r²SCAN predicts that an O atom (bonded to 1 Ga and 2 Zn; 3.73 Å from the defect) at an O vacancy (charge +2; the missing O was bonded to 1 Ga and 2 Zn; nearest metals Ga at 1.9 Å, Zn at 2.6 Å, Zn at 3.0 Å, Ga at 3.0 Å and Zn at 3.6 Å) in amorphous gallium-zinc oxide (1:2 Ga:Zn) (remark: such values missed their lab check; a learned potential made the glass) has a ¹⁷O quadrupole coupling constant (C_Q) of 5.18 MHz and a η (EFG) of 0.80. LAK on r²SCAN geometries predicts that an O atom (bonded to 2 In and 1 Zn; 3.54 Å from the defect) at an O vacancy (charge +2; the missing O was bonded to 3 In and 1 Zn; nearest metals Zn at 2.0 Å, In at 2.2 Å, In at 2.6 Å, Zn at 2.8 Å and In at 3.2 Å) in amorphous In-Ga-Zn oxide (In:Ga:Zn = 2:1:2) (remark: such values missed their lab check; a learned potential made the glass) has a ¹⁷O quadrupole coupling constant (C_Q) of 4.31 MHz. HSE06 on r²SCAN geometries gives an O atom (bonded to 2 In and 1 Zn; 3.95 Å from the defect) at an O vacancy (charge 0; the missing O was bonded to 4 In; nearest metals In at 1.8 Å, In at 2.0 Å, In at 2.4 Å, In at 2.7 Å and In at 3.9 Å) in amorphous indium gallium zinc oxide with an atomic ratio of In:Ga:Zn = 10:1:1 (remark: such values missed their lab check; a learned potential made the glass) a ¹⁷O quadrupole coupling constant (C_Q) of 3.14 MHz. HSE06 on r²SCAN geometries gives an O atom (bonded to 2 Ga and 1 Zn; 3.77 Å from the defect) at an O vacancy holding one H (charge -1; as H on metal; the missing O was bonded to 2 Ga and 1 Zn; nearest metals Ga at 1.6 Å, Zn at 1.8 Å, Ga at 3.1 Å, Zn at 3.4 Å and Ga at 3.5 Å) in amorphous gallium-zinc oxide (2:1 Ga:Zn) (remark: such values missed their lab check; a learned potential made the glass; metals trap two of the electrons) a ¹⁷O quadrupole coupling constant (C_Q) of 5.59 MHz. HSE06 on r²SCAN geometries predicts that an O atom (bonded to 2 In, 1 Ga and 1 Zn at 1.92 to 2.54 Å) in amorphous In-Ga-Zn oxide (In:Ga:Zn = 1:2:1) (defect-free, quenched sample 7) (remark: such values missed their lab check; a learned potential made the glass) has a ¹⁷O quadrupole coupling constant (C_Q) of -2.77 MHz. HSE06 on r²SCAN geometries gives an O atom (bonded to 2 Ga and 1 Zn at 1.81 to 1.96 Å) in amorphous In-Ga-Zn oxide (In:Ga:Zn = 2:3:1) (defect-free, quenched sample 7) (remark: such values missed their lab check; a learned potential made the glass) a ¹⁷O quadrupole coupling constant (C_Q) of 4.38 MHz. r²SCAN predicts that an O atom (bonded to 1 In and 2 Ga; to 1 In, 2 Ga and 1 Zn without the defect; 3.58 Å from the defect) at an O vacancy (charge +2; the missing O was bonded to 1 In and 2 Ga; nearest metals In at 2.2 Å, Ga at 2.4 Å, Ga at 3.2 Å, In at 3.7 Å and Ga at 3.8 Å) in amorphous indium gallium zinc oxide with an atomic ratio of In:Ga:Zn = 3:2:1 (remark: such values missed their lab check; a learned potential made the glass) has a ¹⁷O quadrupole coupling constant (C_Q) of 5.35 MHz and a η (EFG) of 0.27. LAK on r²SCAN geometries predicts that an O atom (bonded to 1 In and 2 Ga; 3.37 Å from the defect) at interstitial H (charge +1; as a hydroxyl; nearest metals Ga at 2.4 Å, Ga at 2.5 Å, Ga at 2.6 Å, Ga at 3.0 Å and Ga at 3.4 Å) in amorphous indium-gallium oxide (1:5 In:Ga) (remark: such values missed their lab check; a learned potential made the glass) has a ¹⁷O quadrupole coupling constant (C_Q) of 6.08 MHz. HSE06 on r²SCAN geometries gives an O atom (bonded to 4 In; 2.87 Å from the defect) at an O vacancy holding two H (charge 0; as two H on metals; the missing O was bonded to 3 In; nearest metals In at 2.2 Å, In at 2.3 Å, In at 2.4 Å, In at 3.2 Å and In at 3.2 Å) in amorphous In2O3 (remark: such values missed their lab check; a learned potential made the glass) a ¹⁷O quadrupole coupling constant (C_Q) of 1.65 MHz. LAK on r²SCAN geometries predicts that an O atom (bonded to 2 In and 2 Ga; 2.99 Å from the defect) at an O vacancy holding two H (charge 0; as two H on metals; the missing O was bonded to 2 In and 2 Ga; nearest metals Ga at 1.8 Å, In at 2.3 Å, Ga at 2.5 Å, In at 2.6 Å and Ga at 3.5 Å) in amorphous indium-gallium oxide (3:1 In:Ga) (remark: such values missed their lab check; a learned potential made the glass) has a ¹⁷O quadrupole coupling constant (C_Q) of 3.02 MHz. LAK on r²SCAN geometries gives an O atom (bonded to 4 Zn; 3.71 Å from the defect) at interstitial H (charge -1; as a hydroxyl; nearest metals Zn at 2.3 Å, Zn at 2.5 Å, Zn at 2.7 Å, In at 2.7 Å and In at 2.7 Å) in amorphous indium-zinc oxide (1:3 In:Zn) (remark: such values missed their lab check; a learned potential made the glass; it may ionize in a larger cell; metals trap two of the electrons, and in HSE06 such forms are almost never as stable as charge +1) a ¹⁷O quadrupole coupling constant (C_Q) of 3.24 MHz. LAK on r²SCAN geometries predicts that an O atom (bonded to 2 In and 2 Zn; 2.72 Å from the defect) at interstitial H (charge -1; as H on metal; nearest metals Zn at 1.5 Å, Zn at 1.8 Å, Zn at 1.9 Å, Zn at 2.9 Å and Zn at 3.4 Å) in amorphous indium gallium zinc oxide with an atomic ratio of In:Ga:Zn = 2:1:3 (remark: such values missed their lab check; a learned potential made the glass; usually not the lowest form at this charge; includes a lasting rearrangement of the glass) has a ¹⁷O quadrupole coupling constant (C_Q) of -1.76 MHz. LAK on r²SCAN geometries gives an O atom (bonded to 1 In, 1 Ga and 1 Zn; 2.75 Å from the defect) at an O vacancy holding one H (charge +1; as H on metal; the missing O was bonded to 2 Ga and 1 Zn; nearest metals Ga at 1.8 Å, Zn at 2.2 Å, Ga at 2.9 Å, Zn at 3.1 Å and Zn at 3.2 Å) in amorphous indium gallium zinc oxide with an atomic ratio of In:Ga:Zn = 1:1:2 (remark: such values missed their lab check; a learned potential made the glass; includes a lasting rearrangement of the glass) a ¹⁷O quadrupole coupling constant (C_Q) of 5.50 MHz. r²SCAN predicts that an O atom (bonded to 4 In; 3.95 Å from the defect) at interstitial H (charge -1; as H on metal; nearest metals Zn at 1.7 Å, In at 1.8 Å, In at 2.8 Å, In at 2.8 Å and Ga at 3.4 Å) in amorphous indium gallium zinc oxide with an atomic ratio of In:Ga:Zn = 3:1:2 (remark: such values missed their lab check; a learned potential made the glass; usually not the lowest form at this charge) has a ¹⁷O quadrupole coupling constant (C_Q) of 3.52 MHz and a η (EFG) of 0.31. HSE06 on r²SCAN geometries predicts that an O atom (bonded to 3 Ga at 1.86 to 1.96 Å) in amorphous indium gallium zinc oxide with an atomic ratio of In:Ga:Zn = 1:4:1 (defect-free, quenched sample 7) (remark: such values missed their lab check; a learned potential made the glass) has a ¹⁷O quadrupole coupling constant (C_Q) of 6.72 MHz. r²SCAN predicts that an O atom (bonded to 3 In and 1 Zn; 3.97 Å from the defect) at an O vacancy holding one H (charge -1; as H on metal; the missing O was bonded to 3 In; nearest metals In at 1.7 Å, In at 1.9 Å, In at 2.2 Å, In at 3.3 Å and In at 3.7 Å) in amorphous indium-zinc oxide (2:1 In:Zn) (remark: such values missed their lab check; a learned potential made the glass; it may ionize in a larger cell; metals trap two of the electrons, and in HSE06 such forms are almost never as stable as charge +1; the sign means little, as η is near 1) has a ¹⁷O quadrupole coupling constant (C_Q) of -3.47 MHz and a η (EFG) of 1.